First-principles data

NbTi2Zn3(1 1 0) surface (space group P4/mmm, No. 123), 6.0-Å-thick slab
functional: DFT (r2SCAN)
calculated band gap: 0.00 eV

BaCa2P2 (space group P-3m1)
functional: PBEsol+D3(BJ)
calculated band gap: 1.42 eV

S6Sn2Te (space group P-31m, No. 162), sheet, 1L
functional: r2SCAN+D3(BJ)
calculated band gap: 1.38 eV

BaClNSr(11-20) surface (space group R3m, No. 160), 15.7-Å-thick slab
functional: HSE12s
calculated band gap: 1.69 eV

Ga4La3Pd2Pt2 (space group Immm, No. 71)
functional: DFT (r2SCAN)
calculated band gap: 0.00 eV

Fe2Na2OSe2(1 0 0) surface (space group I4/mmm, No. 139), 4.0-Å-thick slab
functional: HSE12s
remark: doubtful
calculated band gap: 1.79 eV

CoNi2Si4Ti2(11-20) surface (space group P3m1, No. 156), 3.8-Å-thick slab
functional: hybrid DFT (HSE06)
calculated band gap: 0.00 eV

F4LiSc(0 0 1) surface (space group I41/a, No. 88), 7.5-Å-thick slab
functional: hybrid DFT (HSE06)
calculated band gap: 8.50 eV

ordered Ba0.5Sr0.5, (001) film, thickness t ≈ 10 Å
functional: BEEF-vdW
calculated band gap: 0.00 eV

PtSeTe(0 0 1) surface (space group P21/m, No. 11), 13.6-Å-thick slab
functional: DFT (r2SCAN)
calculated band gap: 0.00 eV

Ca2O6SiSn (space group C2/m, No. 12)
functional: DFT-LDA
calculated band gap: 2.98 eV

BiNiSn6(1 1 0) surface (space group C2/m, No. 12), 3.4-Å-thick slab
functional: HISS
calculated band gap: 0.00 eV

AuLa3Zn2(1 1 0) surface (space group P4/mmm, No. 123), 7.9-Å-thick slab
functional: hybrid DFT (HSE06)
calculated band gap: 0.00 eV

AgCu4Ni2Pt (space group Pmm2, No. 25)
functional: HSE03
calculated band gap: 0.00 eV

AlB2-type B2Ti(10-11) surface, 6.1-Å-thick slab
functional: hybrid DFT (HSE06)
calculated band gap: 0.00 eV
measured: bulk B2Ti (P6/mmm): band gap 0 eV (a metal, no gap)

AsC2Hf4Te(11-20) surface (space group P-6m2, No. 187), 5.1-Å-thick slab
functional: HSE12s
calculated band gap: 0.00 eV

InSe, (001) film, thickness ~9 Å, Ga replacing the outermost In atoms
functional: LDA+SOC
calculated band gap: 0.00 eV

Ir8Rh, (100) film, ~8 Å thick ({110} of the parent cubic lattice)
functional: DFT (PBEsol)
calculated band gap: 0.00 eV

PbSn2Te3 (space group Immm, No. 71)
functional: hybrid DFT (HSE06)
calculated band gap: 0.47 eV

GeSc2 (space group P4/nmm, No. 129)
functional: vdW-DF3-opt2
calculated band gap: 0.00 eV

Co3Fe2Ge(10-10) surface (space group P-3m1, No. 164), 13.8-Å-thick slab
functional: hybrid DFT (HSE06)
calculated band gap: 0.00 eV

AuCa2Ga(1 1 0) surface (space group Fm-3m, No. 225), 10.2-Å-thick slab
functional: rMS-RPBEl
calculated band gap: 0.00 eV

HfLa2Pt2Zr(0 0 1) surface (space group Ibam, No. 72), 7.0-Å-thick slab
functional: HISS
calculated band gap: 0.00 eV

Zr3Ta2C5 (space group C2/m)
functional: r2SCAN+SOC
calculated band gap: 0.00 eV